Simulation summary

triclinic AuGaI2Br2 in P1, no. 1 was studied in r2SCAN + SOC, where its r2SCAN gap with SOC equals 2.58 eV.
orthorhombic Sr2RhPdAl4 in Amm2, no. 38 was studied in r²SCAN, where its E_form equals -0.68 eV per atom.
monoclinic AgUVO6 in P21/c, no. 14 was studied in r²SCAN, where its compression modulus equals 44 GPa.
Within r²SCAN, cubic CaYIrPd in F-43m, no. 216 is found to have a number of electrons in occupied 4d states per Y atom of 2.1, an Y 4d-band center vs. E_F (occupied states) of -2.39 eV, a number of electrons in occupied 5d states per Ir atom of 8.4, an Ir 5d-band center vs. E_F (occupied states) of -1.94 eV, a number of electrons in occupied 4d states per Pd atom of 9.5 and a Pd 4d-band center vs. E_F (occupied states) of -2.96 eV.
trigonal TlHgNbBr6 in P-31c, no. 163 was studied in r2SCAN+rVV10, where its ΔE_hull equals 113 meV/atom, its cohesive energy E_c equals 2.89 eV per atom, its theoretical density equals 5.16 g cm⁻³ and its ΔE_f with SOC equals -0.780 eV per atom.
Mn8Ga4CN3 in P-3m1 was studied in r²SCAN, where its largest sphere-integrated spin magnetic moment equals 3.04 μB.
Cs3Bi3SnS8 in R-3m was studied in r2SCAN+rVV10, where its mean Bader charge on cesium atoms equals 0.81 e, its mean Bader charge on bismuth atoms equals 1.38 e, its mean Bader charge on tin atoms equals 1.70 e and its mean Bader charge on sulfur atoms equals -1.03 e.
Within r²SCAN, orthorhombic CaPd in Pnma, no. 62 is found to have a shear modulus G of 21.8 GPa, a modulus of elasticity of 57.5 GPa, a Poisson's ratio σ of 0.32, a theoretical density of 5.25 g cm⁻³, a hydrostatic bulk modulus of 51.9 GPa and a universal anisotropy index (5G_V/G_R + K_V/K_R − 6) of 0.78.
Ca2PdPt4Ga3 in P-4m2 was studied in r²SCAN, where its number of electrons in occupied 4p states per Ga atom equals 2.3 and its Ga 4p-band center vs. E_F (occupied states) equals -3.62 eV.
Within r²SCAN, orthorhombic CuAsSe2 in Pna21, no. 33 is found to have a Se 4p-band center vs. VBM (occupied states) of -3.59 eV.
Within r²SCAN, hexagonal ZrRhPt in P63/mmc, no. 194 is found to have a mean Bader charge on zirconium atoms of 1.80 e, a mean Bader charge on rhodium atoms of -0.84 e and a mean Bader charge on platinum atoms of -0.96 e.
hexagonal BaSrNi2O6 in P-6m2, no. 187 was studied in r2SCAN+U shifted to the HSE06 gap, where its photon energy at which the direct absorption coefficient reaches 1 μm⁻¹ equals 3.29 eV, its calculated offset of the absorption onset above the band gap equals 0.19 eV, its photon energy at which the direct absorption coefficient reaches 10 μm⁻¹ equals 3.61 eV, its linear absorption coefficient (direct transitions, 589 nm) equals 0.00 per μm and its maximum theoretical PV efficiency for a 0.5-micrometer-thick absorber (direct absorption only) equals 2.2 %.
Cs3Li2SnI9 in P-3m1 was studied in r2SCAN+rVV10, where its mean Bader charge on cesium atoms equals 0.85 e, its mean Bader charge on lithium atoms equals 0.90 e, its mean Bader charge on tin atoms equals 1.33 e and its mean Bader charge on iodine atoms equals -0.63 e.
Within r²SCAN, tetragonal Nb2Ru3In in P4/mmm, no. 123 is found to have a V/N of 16.0 Å3/atom.
orthorhombic Hf3Cu4Si4 in Immm, no. 71 was studied in r²SCAN, where its E_form equals -0.52 eV per atom.
Within r²SCAN, monoclinic Ag3InGa9 in C2/m, no. 12 is found to have a closest Ag–Ag contact distance of 2.67 Å, a nearest-neighbour Ag–Ga distance of 2.67 Å, a closest Ga–Ga contact distance of 2.68 Å and a nearest-neighbour Ag–In distance of 3.26 Å.